Computed values

With transition-state theory on rev-vdW-DF2//r2SCAN+rVV10, we obtain for the reaction O-H* + Hf(NO3)4 → O-Hf(NO3)3* + HNO3 at a full inhibitor layer of bis(dimethylamino)dimethylsilane (bound by SiMe2(NMe2)2 + H* → SiC4H12N* + C2H7N; 1.7 per nm²) on amorphous HfO2 film surface with an areal OH density of 6.7/nm² (lateral cell area 1.19 nm², under 10 Pa of gas) (remark: not checked against measurements; an unconfirmed saddle; one patch of a glass that a learned potential made; with estimated vibrations) a log10 of net reaction events per site per second at 150 °C, disregarding competing reactions of 1.9, a log10 of net reaction events per site per second at 250 °C, disregarding competing reactions of 0.8 and a log10 of net reaction events per site per second at 350 °C, disregarding competing reactions of 0.1. With transition-state theory on r2SCAN+rVV10, we obtain for the reaction [C5H7O2]* + RuO4 → [C5H7O2]O2RuO2* at a full inhibitor layer of acetylacetone (enol) (bound by Hacac → C5H7O2* + ½ H2; 3.4 per nm²) on bare TiN(100) (1.78 nm² cell, gas at 10 Pa) (remark: not checked against measurements; each molecule is taken to wait as the bound ion; its electronic state is in doubt; the adsorbed precursor is ionized, so this holds only at about one per cell; the product can fall back, so it assumes a further step that takes 1 s; with estimated vibrations) a log10 of net reaction events per site per second at 150 °C, disregarding competing reactions of -1.1 and a log10 of net reaction events per site per second at 250 °C, disregarding competing reactions of 1.1. With transition-state theory on r2SCAN+rVV10, we obtain for the reaction Co(CO)3(NO) → Co(CO)2(NO)* + CO on amorphous SiO2 film surface with an areal OH density of 4.1/nm² (lateral cell area 1.45 nm², under 10 Pa of gas) (remark: this method missed its lab check on sticking probabilities; one patch of a glass that a learned potential made; the slab has a lower form) a log10 of net reaction events per site per second at 150 °C, disregarding competing reactions of -10.4, a log10 of net reaction events per site per second at 250 °C, disregarding competing reactions of -8.3, a log10 of net reaction events per site per second at 350 °C, disregarding competing reactions of -6.8 and a log10 of net reaction events per site per second at 450 °C, disregarding competing reactions of -5.7. Calculations on the reaction Ru(PhEt)(Et-chd) → Ru(PhEt)* + Et-chd* (Ru(PhEt)(Et-chd) = (1-ethyl-1,4-cyclohexadiene)(ethylbenzene)ruthenium) at a full inhibitor layer of acetylacetone (enol) (bound by Hacac → C5H7O2* + ½ H2; 2.7 per nm²), less one molecule per cell, on clean Cu(111) surface (lateral cell area 1.48 nm², under 10 Pa of gas) with transition-state theory on optB88-vdW//r2SCAN+rVV10 (remark: not checked against measurements; a by-product's leaving isn't counted; a spectator ligand has slipped on or left its metal; from a constrained structure, not a true saddle; the inhibitors move aside, over an unknown barrier; the product can fall back, so it assumes a further step that takes 1 s; the top may be a constrained point on the way into the layer; with estimated vibrations) yield a log10 of net reaction events per site per second at 150 °C, disregarding competing reactions of -12.1, a log10 of net reaction events per site per second at 250 °C, disregarding competing reactions of -11.9 and a log10 of net reaction events per site per second at 350 °C, disregarding competing reactions of -11.9.